{"compound": "Fe-Pt-Pd compound Fe4PtPd3", "space_group": "P4/mmm, No. 123", "method": "HSE06", "net magnetic moment μ [μB/atom]": 1.8}
{"compound": "C5GeSn6", "space_group": "P3m1, No. 156", "method": "optB88-vdW", "remark": "doubtful: it includes the strain energy of another functional's geometry", "E_f [eV/atom]": 0.9}
{"compound": "C2H6Hg2O6S2", "space_group": "C2/c, No. 15", "system": "P = 4.5 GPa", "method": "HSE06+D3(BJ)", "average electron effective mass [mₑ]": 0.66}
{"compound": "Mn-Sn compound Mn3Sn", "space_group": "P63/mmc, No. 194", "system": "P = 4 GPa", "method": "rVV10", "V/N [Å³ per atom]": 14}